Computed values

hexagonal Y₃IrAu₂In₃ (P6̄2m) by DFT (r2SCAN) → states at the Fermi level 0.60 per eV per atom
tetragonal Ti₈Rh₃Pd (P4/mmm) by DFT (r2SCAN) → states at the Fermi level 0.48 per eV per atom
hexagonal HfIrAl (P6̄2m) by DFT (r2SCAN) → states at the Fermi level 0.44 per eV per atom
orthorhombic Ca₂Au₃Ga (Pmm2) by DFT (r2SCAN) → states at the Fermi level 0.52 per eV per atom